DFT results

Task: estimate the optB88-vdW//rev-vdW-DF2 result for the reaction SiH2* → SiH* + H* on Si-terminated tetragonal MoSi2(112) (remark: the same calculation in rev-vdW-DF2 missed its lab check; the surface itself rearranges; no saddle, as the path falls straight to the products).
Answer: maximum energy along the proposed reaction path, relative to the adsorbed reactant 0.69 eV